{"formula": "isolated slab with 5 metal-atom layers built from bulk non-polar Pbcn Hf0.5Zr0.5O2 in the (111) orientation", "case": "indexing cell 4.9 × 5.7 × 5.2 Å, Hf–Zr alternating-plane order, in-plane strain relaxed, as-cut areas, bare faces", "xc": "PBEsol on r2SCAN+rVV10 geometries", "remark": "not checked against measurements; the film left that phase as it relaxed, and what it became depends on the search", "surface excess energy per unit area relative to the parent crystal, averaged over both sides [J/m²]": 0.614, "relative energy ΔE referenced to monoclinic P21/c bulk [meV per cation]": 331.4, "magnitude of the vacuum-level offset between the two faces [eV]": 0.01}
{"formula": "freestanding HfO2 membrane with (001) faces and 6 cation layers, derived from the polar oIII polymorph (Pca2_1)", "case": "bulk P ∥ c, 2 HCl/face taken up in a 26 Å² cell, P+ and P− faces as cut", "xc": "PBEsol on r2SCAN+rVV10 geometries", "remark": "not checked against measurements; the film left that phase as it relaxed, and what it became depends on the search", "surface excess energy per unit area relative to the parent crystal and gaseous HCl at 0 K, averaged over both sides [J/m²]": -0.164, "ΔE vs. bulk m-phase (P21/c) and free HCl at 0 K [meV per cation]": 15.4}